DFT results

compound & symmetry & case & method & result \\
\hline
tetragonal Ba3TiO5 & I4/mcm, #140 & - & PBEsol & net magnetic moment 0.00 μB per atom \\
hexagonal Tl3Sb & P6_3/m, #176 & no spin & r2SCAN+rVV10 & volume 30.7 Å³ per atom \\